Computed values

compound  space group  case  functional  result
HfRhGe  P-62m  -  SCAN  computed band gap 0.00 eV
InGa2Al3Sb6  #157  -3.6% uniaxial strain parallel to [0001]  DFT-PBE  volume 30.2 Å³ per atom
AlGaP2  #115  lattice fixed to that of AlGaAs2  DFT (LDA)  static dielectric constant 12.8
HfW2MoN4  #164  biaxially strained by +2.4% in the (11-20) plane, cell otherwise fixed  DFT-PBEsol  density of states within about 0.2 eV of the Fermi level 0.375 states/eV per atom; energy relative to the unstrained cell 31.03 meV/atom; mean in-plane stress, positive in tension 19.31 GPa